DFT results

CdHg14Te15 [Pm] by r2SCAN+rVV10 → computed band gap 0.0 eV
Ba3Pd2 [P63/mmc] by r²SCAN → computed band gap 0.0 eV
Be3CdS5Zn [P21] by r2SCAN+rVV10 → computed band gap 3.8 eV
Ga2MgTe4 [R3] by r²SCAN → computed band gap 1.8 eV